Calculated properties

Q: What does harmonic transition-state theory on optB88-vdW//rev-vdW-DF2 give for the elementary step CC(O)O* + * → CO2* + C* on Ir(211) (remark: the same calculation in rev-vdW-DF2 missed its lab check on barriers)?
A: The log10 of the forward rate constant in s⁻¹ at 200 °C is 3.1, the log10 of the forward rate constant in s⁻¹ at 300 °C is 5.0, the log10 of the forward rate constant in s⁻¹ at 400 °C is 6.4 and the log10 of the backward rate constant in site⁻¹ s⁻¹ at 300 °C and unit coverages is 3.4.

Task: estimate the harmonic transition-state theory on rev-vdW-DF2 result for Mo(NH2)(CO)3* → Mo(CO)3* + NH2* on the Mo/N-terminated β-Mo2N(001) surface (remark: this method missed its lab check on barriers).
Answer: log10 of the forward rate constant in s⁻¹ at 200 °C 4.9, log10 of the forward rate constant in s⁻¹ at 300 °C 6.3, log10 of the forward rate constant in s⁻¹ at 400 °C 7.3 and log10 of the backward rate constant in site⁻¹ s⁻¹ at 300 °C and unit coverages 9.2

Q: What does harmonic transition-state theory on RPBE//rev-vdW-DF2 give for the reaction CH2C* → CHC* + H* on Cu(111)?
A: The log10 of the forward rate constant in s⁻¹ at 200 °C is 0.2, the log10 of the forward rate constant in s⁻¹ at 300 °C is 2.4, the log10 of the forward rate constant in s⁻¹ at 400 °C is 3.9 and the log10 of the backward rate constant in site⁻¹ s⁻¹ at 300 °C and unit coverages is 6.2.

Q: What does harmonic transition-state theory on r²SCAN+rVV10//rev-vdW-DF2 give for the surface reaction SiF3* → SiF2* + F* on the Si-terminated IrSi(011) surface (axes b < a < c) (remark: the same calculation in rev-vdW-DF2 missed its lab check on barriers)?
A: The log10 of the forward rate constant in s⁻¹ at 200 °C is 10.6, the log10 of the forward rate constant in s⁻¹ at 300 °C is 10.9, the log10 of the forward rate constant in s⁻¹ at 400 °C is 11.1 and the log10 of the backward rate constant in site⁻¹ s⁻¹ at 300 °C and unit coverages is 6.2.

Task: estimate the harmonic transition-state theory on optB88-vdW//rev-vdW-DF2 result for the step from cyclo[CCHCHCHCH]* and O* (initial state) to cyclo[CCCHCHCH]* and OH* (final state) on the Ru(10-11) facet (remark: the same calculation in rev-vdW-DF2 missed its lab check on barriers).
Answer: log10 of the forward rate constant in s⁻¹ at 200 °C, per site at unit coverages -2.2, log10 of the forward rate constant in s⁻¹ at 300 °C, per site at unit coverages 0.5, log10 of the forward rate constant in s⁻¹ at 400 °C, per site at unit coverages 2.4 and log10 of the backward rate constant in site⁻¹ s⁻¹ at 300 °C and unit coverages 4.4

Task: estimate the harmonic transition-state theory on RPBE//rev-vdW-DF2 result for SiBr2CH3* → CH3* + SiBr2* on Si-terminated tetragonal WSi2(112) (remark: only an estimate, as no saddle converged).
Answer: log10 of the forward rate constant in s⁻¹ at 200 °C -1.3, log10 of the forward rate constant in s⁻¹ at 300 °C 1.1, log10 of the forward rate constant in s⁻¹ at 400 °C 2.8 and log10 of the backward rate constant in site⁻¹ s⁻¹ at 300 °C and unit coverages 0.2

Task: estimate the harmonic transition-state theory on r²SCAN+rVV10//rev-vdW-DF2 result for the reaction Hf(N(CH3)2)2(NH)* → Hf(N(CH3)2)2* + NH* on Hf/N-terminated HfN(100) (remark: the same calculation in rev-vdW-DF2 missed its lab check on barriers; the program warned about an electronic state).
Answer: log10 of the forward rate constant in s⁻¹ at 200 °C -9.5, log10 of the forward rate constant in s⁻¹ at 300 °C -5.5, log10 of the forward rate constant in s⁻¹ at 400 °C -2.7 and log10 of the backward rate constant in site⁻¹ s⁻¹ at 300 °C and unit coverages 7.3

Task: estimate the harmonic transition-state theory on RPBE//rev-vdW-DF2 result for BN* → B* + N* on the Si-terminated (011) facet of RhSi (MnP structure type, axes b < a < c).
Answer: log10 of the forward rate constant in s⁻¹ at 200 °C -16.1, log10 of the forward rate constant in s⁻¹ at 300 °C -11.0, log10 of the forward rate constant in s⁻¹ at 400 °C -7.5 and log10 of the backward rate constant in site⁻¹ s⁻¹ at 300 °C and unit coverages 6.4

Task: estimate the harmonic transition-state theory on optB88-vdW//rev-vdW-DF2 result for the reaction Ni(CH3N(CH3)CH2C(CH3)O)* → Ni* + CH3N(CH3)CH2C(CH3)O* on Ni/Si-terminated NiSi(111) (remark: the same calculation in rev-vdW-DF2 missed its lab check on barriers; the barrier may be too low, as DFT didn't follow the whole path).
Answer: log10 of the forward rate constant in s⁻¹ at 200 °C 5.4, log10 of the forward rate constant in s⁻¹ at 300 °C 6.7, log10 of the forward rate constant in s⁻¹ at 400 °C 7.7 and log10 of the backward rate constant in site⁻¹ s⁻¹ at 300 °C and unit coverages 4.6

Task: estimate the harmonic transition-state theory on optB88-vdW//rev-vdW-DF2 result for the reaction SiH2CH3* → SiHCH3* + H* on Si-terminated NiSi2(111) (remark: the same calculation in rev-vdW-DF2 missed its lab check on barriers).
Answer: log10 of the forward rate constant in s⁻¹ at 200 °C 3.4, log10 of the forward rate constant in s⁻¹ at 300 °C 4.9, log10 of the forward rate constant in s⁻¹ at 400 °C 6.0 and log10 of the backward rate constant in site⁻¹ s⁻¹ at 300 °C and unit coverages 6.4

Task: estimate the harmonic transition-state theory on RPBE//rev-vdW-DF2 result for the elementary step Al(CH2CHCH2)(CH3)2* → Al(CH3)2* + CH2CHCH2* on NiAl(110) with mixed Al/Ni termination (remark: the saddle has no imaginary mode on a rigid slab).
Answer: log10 of the forward rate constant in s⁻¹ at 200 °C 11.7, log10 of the forward rate constant in s⁻¹ at 300 °C 12.0, log10 of the forward rate constant in s⁻¹ at 400 °C 12.2, log10 of the backward rate constant in site⁻¹ s⁻¹ at 300 °C and unit coverages 7.9 and log10 of the probability of reaction per surface impingement from the gas at 300 °C -7.1

Task: estimate the harmonic transition-state theory on rev-vdW-DF2 result for the reaction RhCp(CO)2* + H* → Rh(CO)2* + CpH* on Al/Rh-terminated RhAl(110) (remark: this method missed its lab check on barriers; the saddle has no imaginary mode on a rigid slab; the saddle is only one stage's, and another may be higher; the barrier may be too low, as DFT didn't follow the whole path; DFT didn't follow the whole path).
Answer: log10 of the forward rate constant in s⁻¹ at 200 °C, per site at unit coverages 0.7, log10 of the forward rate constant in s⁻¹ at 300 °C, per site at unit coverages 2.9, log10 of the forward rate constant in s⁻¹ at 400 °C, per site at unit coverages 4.4 and log10 of the backward rate constant in site⁻¹ s⁻¹ at 300 °C and unit coverages 0.1

Task: estimate the harmonic transition-state theory on rev-vdW-DF2 result for the reaction SiCH3* + H* → CH4* + Si* on Si-terminated TiSi(210) (axes b < c < a) (remark: this method missed its lab check on barriers; a lower path, on which other bonds change too, may exist).
Answer: log10 of the forward rate constant in s⁻¹ at 200 °C, per site at unit coverages -7.7, log10 of the forward rate constant in s⁻¹ at 300 °C, per site at unit coverages -3.8, log10 of the forward rate constant in s⁻¹ at 400 °C, per site at unit coverages -1.1 and log10 of the backward rate constant in site⁻¹ s⁻¹ at 300 °C and unit coverages -5.9

Task: estimate the harmonic transition-state theory on r²SCAN+rVV10//rev-vdW-DF2 result for the reaction CH3CCCCH2* → CH3CCCCH* + H* on Mo(110) (remark: the same calculation in rev-vdW-DF2 missed its lab check on barriers).
Answer: log10 of the forward rate constant in s⁻¹ at 200 °C 10.6, log10 of the forward rate constant in s⁻¹ at 300 °C 11.0, log10 of the forward rate constant in s⁻¹ at 400 °C 11.2 and log10 of the backward rate constant in site⁻¹ s⁻¹ at 300 °C and unit coverages 2.7

Task: estimate the harmonic transition-state theory on RPBE//rev-vdW-DF2 result for AlCl3* → AlCl2* + Cl* on Rh(211) (remark: it probably has a faster way to split).
Answer: log10 of the forward rate constant in s⁻¹ at 200 °C 12.2, log10 of the forward rate constant in s⁻¹ at 300 °C 12.2, log10 of the forward rate constant in s⁻¹ at 400 °C 12.3, log10 of the backward rate constant in site⁻¹ s⁻¹ at 300 °C and unit coverages 8.2 and log10 of the probability of reaction per surface impingement from the gas at 300 °C 0.0

Task: estimate the harmonic transition-state theory on optB88-vdW//rev-vdW-DF2 result for CH3CH2OH* → CH3CH2O* + H* on W(110) (remark: the same calculation in rev-vdW-DF2 missed its lab check on barriers).
Answer: log10 of the forward rate constant in s⁻¹ at 200 °C 10.4, log10 of the forward rate constant in s⁻¹ at 300 °C 10.8, log10 of the forward rate constant in s⁻¹ at 400 °C 11.1, log10 of the backward rate constant in site⁻¹ s⁻¹ at 300 °C and unit coverages -2.5 and log10 of the probability of reaction per surface impingement from the gas at 300 °C 0.0

Q: What does harmonic transition-state theory on rev-vdW-DF2 give for the reaction Al(N(CH3)2)3* + Ti(CH3)Cl3* → Al(N(CH3)2)3Cl* + Ti(CH3)Cl2* on Al-terminated γ-TiAl(110) (remark: this method missed its lab check on barriers)?
A: The log10 of the forward rate constant in s⁻¹ at 200 °C, per site at unit coverages is 0.7, the log10 of the forward rate constant in s⁻¹ at 300 °C, per site at unit coverages is 2.9, the log10 of the forward rate constant in s⁻¹ at 400 °C, per site at unit coverages is 4.4 and the log10 of the backward rate constant in site⁻¹ s⁻¹ at 300 °C and unit coverages is 6.8.

Task: estimate the harmonic transition-state theory on optB88-vdW//rev-vdW-DF2 result for the surface reaction CH3CH_ads → CH3C_ads + H_ads on CoAl(110), Al/Co termination (remark: the same calculation in rev-vdW-DF2 missed its lab check on barriers).
Answer: log10 of the forward rate constant in s⁻¹ at 200 °C 13.0, log10 of the forward rate constant in s⁻¹ at 300 °C 12.9, log10 of the forward rate constant in s⁻¹ at 400 °C 12.9 and log10 of the backward rate constant in site⁻¹ s⁻¹ at 300 °C and unit coverages 5.2

Task: estimate the harmonic transition-state theory on RPBE//rev-vdW-DF2 result for the reaction Ta(N(CH3)2)3* → Ta(N(CH3)2)2* + N(CH3)2* on N-terminated ε-TaN(10-11).
Answer: log10 of the forward rate constant in s⁻¹ at 200 °C 7.7, log10 of the forward rate constant in s⁻¹ at 300 °C 8.6, log10 of the forward rate constant in s⁻¹ at 400 °C 9.2 and log10 of the backward rate constant in site⁻¹ s⁻¹ at 300 °C and unit coverages 1.3

Q: What does harmonic transition-state theory on optB88-vdW//rev-vdW-DF2 give for CNH* → CN* + H* on Co(0001) (remark: the same calculation in rev-vdW-DF2 missed its lab check on barriers)?
A: The log10 of the forward rate constant in s⁻¹ at 200 °C is 5.4, the log10 of the forward rate constant in s⁻¹ at 300 °C is 6.7, the log10 of the forward rate constant in s⁻¹ at 400 °C is 7.6 and the log10 of the backward rate constant in site⁻¹ s⁻¹ at 300 °C and unit coverages is 3.8.

Task: estimate the harmonic transition-state theory on optB88-vdW//rev-vdW-DF2 result for Al(N(CH3)2)Cl* → Al(N(CH3)2)* + Cl* on Al-terminated RuAl(100) (remark: the same calculation in rev-vdW-DF2 missed its lab check on barriers).
Answer: log10 of the forward rate constant in s⁻¹ at 200 °C 7.9, log10 of the forward rate constant in s⁻¹ at 300 °C 8.7, log10 of the forward rate constant in s⁻¹ at 400 °C 9.3 and log10 of the backward rate constant in site⁻¹ s⁻¹ at 300 °C and unit coverages 9.9

Q: What does harmonic transition-state theory on r²SCAN+rVV10//rev-vdW-DF2 give for the formation of C2H5* and an adsorbed hydrogen atom from C2H6* on silicon-terminated C49-type TiSi2(021) (Miller indices for a < c < b) (remark: the same calculation in rev-vdW-DF2 missed its lab check on barriers)?
A: The log10 of the forward rate constant in s⁻¹ at 200 °C is -2.8, the log10 of the forward rate constant in s⁻¹ at 300 °C is -0.3, the log10 of the forward rate constant in s⁻¹ at 400 °C is 1.4, the log10 of the backward rate constant in site⁻¹ s⁻¹ at 300 °C and unit coverages is -5.0 and the log10 of the probability of reaction per surface impingement from the gas at 300 °C is -12.4.

Q: What does harmonic transition-state theory on optB88-vdW//rev-vdW-DF2 give for splitting of chemisorbed SiH3F into adsorbed SiH2F and a hydrogen adatom on Si-terminated CoSi2(111) (remark: the same calculation in rev-vdW-DF2 missed its lab check on barriers)?
A: The log10 of the forward rate constant in s⁻¹ at 200 °C is 6.1, the log10 of the forward rate constant in s⁻¹ at 300 °C is 7.0, the log10 of the forward rate constant in s⁻¹ at 400 °C is 7.7, the log10 of the backward rate constant in site⁻¹ s⁻¹ at 300 °C and unit coverages is 0.9 and the log10 of the probability of reaction per surface impingement from the gas at 300 °C is -5.3.

Task: estimate the harmonic transition-state theory on RPBE//rev-vdW-DF2 result for splitting of chemisorbed SiI3N(CH3)2 into adsorbed SiI2N(CH3)2 and an iodine adatom on Si-terminated TaSi2(10-12) (remark: the reactant is unbound in this method, so this means little).
Answer: log10 of the forward rate constant in s⁻¹ at 200 °C 8.6, log10 of the forward rate constant in s⁻¹ at 300 °C 9.2 and log10 of the forward rate constant in s⁻¹ at 400 °C 9.7

Q: What does harmonic transition-state theory on optB88-vdW//rev-vdW-DF2 give for the elementary step Al(CH3)2Cl* → Al(CH3)Cl* + CH3* on Al3Sc(111) with mixed Al/Sc termination (remark: the same calculation in rev-vdW-DF2 missed its lab check on barriers)?
A: The log10 of the forward rate constant in s⁻¹ at 200 °C is 7.0, the log10 of the forward rate constant in s⁻¹ at 300 °C is 7.9, the log10 of the forward rate constant in s⁻¹ at 400 °C is 8.5, the log10 of the backward rate constant in site⁻¹ s⁻¹ at 300 °C and unit coverages is 7.4 and the log10 of the probability of reaction per surface impingement from the gas at 300 °C is 0.0.

Q: What does harmonic transition-state theory on RPBE//rev-vdW-DF2 give for the elementary step SiFCH3* → SiCH3* + F* on the Ni-terminated (100) surface of δ-Ni2Si (axes b < a < c)?
A: The log10 of the forward rate constant in s⁻¹ at 200 °C is 5.3, the log10 of the forward rate constant in s⁻¹ at 300 °C is 6.7, the log10 of the forward rate constant in s⁻¹ at 400 °C is 7.7 and the log10 of the backward rate constant in site⁻¹ s⁻¹ at 300 °C and unit coverages is 7.7.

Task: estimate the harmonic transition-state theory on r²SCAN+rVV10//rev-vdW-DF2 result for B2* dissociation into 2 B* on the Si-terminated PtSi(011) surface (lattice parameters b < a < c) (remark: the same calculation in rev-vdW-DF2 missed its lab check on barriers; the saddle has no imaginary mode on a rigid slab; the barrier may be too low, as DFT didn't follow the whole path).
Answer: log10 of the forward rate constant in s⁻¹ at 200 °C -0.9, log10 of the forward rate constant in s⁻¹ at 300 °C 1.4, log10 of the forward rate constant in s⁻¹ at 400 °C 3.1 and log10 of the backward rate constant in site⁻¹ s⁻¹ at 300 °C and unit coverages 4.8

Task: estimate the harmonic transition-state theory on rev-vdW-DF2 result for the elementary step CH3C* → CH3* + C* on the Ru/Si-terminated (110) surface of RuSi in the CsCl structure (remark: this method missed its lab check on barriers).
Answer: log10 of the forward rate constant in s⁻¹ at 200 °C -5.2, log10 of the forward rate constant in s⁻¹ at 300 °C -2.0, log10 of the forward rate constant in s⁻¹ at 400 °C 0.2 and log10 of the backward rate constant in site⁻¹ s⁻¹ at 300 °C and unit coverages 4.7

Q: What does harmonic transition-state theory on r²SCAN+rVV10//rev-vdW-DF2 give for the reaction Mo(PF3)* → Mo* + PF3* on Si-terminated tetragonal MoSi2(112) (remark: the same calculation in rev-vdW-DF2 missed its lab check on barriers)?
A: The log10 of the forward rate constant in s⁻¹ at 200 °C is -3.1, the log10 of the forward rate constant in s⁻¹ at 300 °C is -0.1, the log10 of the forward rate constant in s⁻¹ at 400 °C is 2.0 and the log10 of the backward rate constant in site⁻¹ s⁻¹ at 300 °C and unit coverages is 11.7.

Task: estimate the harmonic transition-state theory on RPBE//rev-vdW-DF2 result for splitting of chemisorbed CHOH into adsorbed COH and a hydrogen adatom on Al-terminated Al3Ti(110).
Answer: log10 of the forward rate constant in s⁻¹ at 200 °C 9.1, log10 of the forward rate constant in s⁻¹ at 300 °C 9.8, log10 of the forward rate constant in s⁻¹ at 400 °C 10.3 and log10 of the backward rate constant in site⁻¹ s⁻¹ at 300 °C and unit coverages 10.5

Q: What does harmonic transition-state theory on r²SCAN+rVV10//rev-vdW-DF2 give for the elementary step Al(CH3)3* + * → Al(CH3)2* + CH3* on Al-terminated Al3Ta(110) (remark: the same calculation in rev-vdW-DF2 missed its lab check on barriers; the saddle is mainly another motion than the bond's breaking)?
A: The log10 of the forward rate constant in s⁻¹ at 200 °C is 8.7, the log10 of the forward rate constant in s⁻¹ at 300 °C is 9.3, the log10 of the forward rate constant in s⁻¹ at 400 °C is 9.8, the log10 of the backward rate constant in site⁻¹ s⁻¹ at 300 °C and unit coverages is 10.8 and the log10 of the probability of reaction per surface impingement from the gas at 300 °C is 0.0.

Task: estimate the harmonic transition-state theory on optB88-vdW//rev-vdW-DF2 result for AlF* -> Al* + F* on Al/Ir-terminated IrAl (110) (remark: the same calculation in rev-vdW-DF2 missed its lab check on barriers).
Answer: log10 of the forward rate constant in s⁻¹ at 200 °C -6.0, log10 of the forward rate constant in s⁻¹ at 300 °C -2.8, log10 of the forward rate constant in s⁻¹ at 400 °C -0.6, log10 of the backward rate constant in site⁻¹ s⁻¹ at 300 °C and unit coverages 10.6 and log10 of the probability of reaction per surface impingement from the gas at 300 °C 0.0